Calculated properties

formula & system & method & remark & mixing energy relative to isostructural As2Se3 and As2S3 sheets [meV atom⁻¹] \\
\hline
As2Se2S & 2D form & PBEsol & doubtful: it includes the strain energy of another functional's geometry & -7.121 \\